Computed values

Cu2Ge3O8 (C2/m), (100) surface, 9.6 Å film / HSE06 (remark: not the ground state) / average nearest-neighbour interatomic distance: 1.869 Å / slab thickness between the outermost nuclei: 7.686 Å / shortest interatomic distance: 1.824 Å
TiMoSi (Pnma), (001) surface, 8.0 Å film / HISS (remark: doubtful: it includes the strain energy of another functional's geometry) / surface energy σ: 2.82 J/m2
Sr₃LiAu₂Sn₃ (R32) / HSE06 (remark: doubtful: the cell and its end members may not have kept one structure) / excess enthalpy over a mechanical mixture of P6̄m2 SrLiSn and P6̄m2 SrAuSn: 9.047 meV atom⁻¹
InAl2As2Sb (Pm), Ti substituting for In (next to 3 As and 1 Sb), 1 in 4 / PBEsol / ΔE_sub: 0.19 eV